Calculated properties

When the reaction Hf(OtBu)4 → C16H35HfO4* + H* (by C-H scission; Hf(OtBu)4 = tetrakis(tert-butoxo)hafnium) on bare NiAl(110) (0.92 nm² cell) is calculated with r2SCAN+rVV10 (remark: crowded by its periodic images), the C–H separation at the saddle point for the bond that breaks is 1.57 Å, the TS imaginary frequency (lower bound) is 961 cm-1 and the ΔE_ZPE of the transition state with respect to the isolated reactants is -0.04 eV.